First-principles data

TaGaP in P4/nmm, keeping the TaSiP lattice | HSE03 | theoretical energy band gap: 0.0 eV
MgSc2GeO6 in R3 | r2SCAN | CBM effective mass: 0.96 m_e
NaCd2InSe4 in I-42m | PBEsol | C33: 44.71 GPa | C44: 15.62 GPa | highest Γ-point phonon frequency of the simulation cell: 208.0 cm-1 | Poisson's ratio (Voigt–Reuss–Hill average): 0.379 | longitudinal acoustic velocity (polycrystalline average): 3.366 km/s | v_t (polycrystal): 1.487 km/s
RuPt2 in P-3m1 | PBEsol | elastic-constant Debye temperature T_D: 349.8 K
Pt3RhCu2Al6 in I4mm, biaxial ε_∥ = -2%, (001) plane | r2SCAN | perpendicular strain ε_⊥ along the (001) normal: 3.181 %
TaSi4GeC4 in Cm | PBEsol | DOS near E_F (about ±0.2 eV): 0.263 states/eV per atom | G_Hill: 84.36 GPa | E_VRH: 218.3 GPa | Poisson's ratio (Voigt–Reuss–Hill average): 0.294 | longitudinal acoustic velocity (polycrystalline average): 7.264 km/s | v_t (polycrystal): 3.924 km/s
IrPtCu in P4/nmm | r2SCAN-L | formation energy per atom: 0.0 eV/atom
Mg2PbSnS4 in P2/m | PBEsol | bulk modulus: 68 GPa